Computed values

[GGA-PBEsol] MnP-type ZrTe (Pnma), (001) surface, 14.1 Å film: work function φ = 3.84 eV
[r²SCAN] LaCo2Ge(11-20) slab (R-3m, #166), 6.1 Å thin film: work function φ = 3.38 eV
[GGA-PBEsol] FeCoPd(100) slab (I4mm, #107), 5.8 Å thin film: work function φ = 4.69 eV
[GGA-PBEsol] BaMn2P2(101) slab (I4/mmm, #139), 7.2 Å thin film: work function φ = 3.95 eV
[GGA-PBE] ScZn2(001) slab (I41/amd, #141), 5.9 Å thin film: work function φ = 3.29 eV
[GGA-PBE] Mg3Sc, (111) surface slab, ca. 8 Å thick, outermost magnesium exchanged for aluminum: work function φ = 4.11 eV
[r²SCAN] ScAuGa(11-20) slab (P63mc, #186), 4.4 Å thin film: work function φ = 4.24 eV
[GGA-PBE] TiTaC(11-20) slab (R3m, #160), 7.7 Å thin film: work function φ = 2.83 eV